First-principles data

Formula; Symmetry; Theory; Energy of formation [eV per atom]; observed
tetragonal OPTe2U2; I4/mmm, No. 139; r²SCAN+rVV10; -1.70; -
tetragonal Rh-Pd-Bi compound RhPdBi4; P4/mmm, No. 123; r²SCAN; -0.14; -
triclinic lithium lutetium gold oxide (Li15Lu16AuO32); P1, No. 1; HSE06; -2.96; -
orthorhombic Bi2O2PtS2; Cmcm, No. 63; r²SCAN+D4; -0.84; -
WF4; I4/mmm; r²SCAN+U; -2.60; -
monoclinic silver zinc vanadium oxide (AgZnVO4); Pc, No. 7; PBEsol; -1.61; -
tetragonal niobium cobalt boride (Nb2CoB2); P4/mbm, No. 127; r²SCAN; -0.66; -
orthorhombic sodium mercury arsenide (Na4HgAs2); I2_12_12_1, No. 24; r²SCAN+rVV10; -0.44; -
cubic Sc-Mg-Al compound ScMgAl4; F-43m, No. 216; r²SCAN; -0.24; -
hexagonal Sc-Os-Sn compound Sc5OsSn3; P6_3/mcm, No. 193; r²SCAN; -0.65; -
hexagonal Cs-Pd-Pt compound Cs6Pd2Pt; P-62m, No. 189; PBE; 0.03; -
PbCuMn2O6; Cmmm; r²SCAN+U; -1.47; -
MgNiPb2; Cmcm; r²SCAN; 0.06; -
tetragonal silver zinc indium telluride (AgZn2InTe4); I-42m, No. 121; r²SCAN; -0.46; -
monoclinic AlLiO6Si2; C2, No. 5; r²SCAN; -3.03; AlLiO6Si2 (α spodumene, C2/c): formation enthalpy = -730.1 kcal/mol (298 K)
hexagonal yttrium palladium silicide (YPdSi); P-6m2, No. 187; r²SCAN; -1.01; -